Calculated properties

[DFT (r2SCAN)] 3R-copper scandium oxide: hole mass (in the ab plane) = 1.7 m_e, hole mass (along c) = 5.9 m_e
[r2SCAN+rVV10] hexagonal MoTe₄V in P6̄m2, hexagonal: hole mass (in the ab plane) = 1.8 m_e, hole mass (along c) = 1.3 m_e
[r2SCAN+rVV10] orthorhombic CuRbSe₄Sm₂ in Cmcm, orthorhombic: hole mass (along a) = 0.39 m_e, hole mass (along c) = 1.2 m_e, hole mass (along b) = 2.4 m_e
[DFT (r2SCAN)] rhombohedral O₇Pa₂Pb in R3̄m, rhombohedral: hole mass (in the ab plane) = 3.3 m_e, hole mass (along c) = 11 m_e
[r2SCAN+rVV10] tetragonal CdCs₂Se₄Sn in I4̄2m, tetragonal: hole mass (in the ab plane) = 1.1 m_e, hole mass (along c) = 1.2 m_e
[r2SCAN+rVV10] C6H12BO4N2Br in P1: hole mass (at 11° from a) = 25 m_e, hole mass (at 26° from [110]) = 38 m_e
[DFT (r2SCAN)] trigonal O₆PuRhSr in P3̄1c, trigonal: hole mass (in the ab plane) = 3.7 m_e, hole mass (along c) = 4.5 m_e
[r2SCAN+rVV10] KCuTiBr6 in C2: hole mass (along b) = 1.1 m_e, hole mass (along a) = 8.6 m_e